DFT results

MgO [Fm-3m], titanium–hydrogen complex (Ti_Mg–H_i), charge -1, C3v symmetry
functional: DFT-r2SCAN
d(H–Ti) at the defect: 1.674 angstrom
total spin moment m_spin: 2 μB